DFT results

Calculations on W$_{4}$CoB$_{4}$ [C2/m] with r2SCAN yield a volumetric mass density of 15.11 g/cm3, an energy relative to competing phases of 2 meV per atom, an E$_{coh}$ of 7.22 eV per atom and an electronic density of states at the Fermi level N(E$_{F}$) of 0.37 per eV per atom.
With PBEsol, we obtain for the Nb$_{4}$N$_{5}$ (310) surface [I4/m] a specific surface energy of 1.49 J m-2.
With r²SCAN+U, we obtain for the Cu$_{3}$Ge$_{2}$Nb$_{2}$O$_{12}$ (100) surface [Pn$\bar{3}$] an ionisation energy of 8.33 eV.
With r2SCAN, we obtain for YBiAl$_{2}$O$_{6}$ [P2$_{1}$/m] an average volume per atom of 10.5 Å3/atom.
Calculations on Cr7C5 [Cmcm] with r2SCAN yield a formation enthalpy of 0.05 eV per atom.
With r²SCAN+U, we obtain for Ba7PbCu4Ir4O24 [P2] an average volume per atom of 13.3 Å3/atom.
With r²SCAN+rVV10, we obtain for MgTiPt$_{2}$Sb$_{2}$ [I$\bar{4}$2d] a magnetization M of 0.00 μB per atom.
Calculations on the monoclinic Cu$_{2}$SiS$_{3}$ (010) surface with r2SCAN yield a specific surface energy of 0.49 J m-2.
With r2SCAN, we obtain for the Mg$_{8}$TiHg$_{5}$Zn$_{2}$ (114) surface [Pmm2] (remark: on the second side of (114), with the saddle 0.05 eV below the gas) an E$_{a}$(H$_{2}$(g) dissociative adsorption, r2SCAN) of 0 eV.
With r²SCAN+rVV10, we obtain for the CuNi$_{2}$Te$_{2}$ (110) surface [Pmm2] (no spin) a specific surface energy of 0.49 J m-2.
With r²SCAN, of the electrons alone, at long wavelengths, we obtain for TlGa12As13 [R3] a refraction index of 3.528 and a birefringence of 0.004.
With r2SCAN, we obtain for the (10-10) surface of ZnGa6ON6 [P63] an adsorption energy of intact CH$_{4}$ (r²SCAN) of -0.19 eV.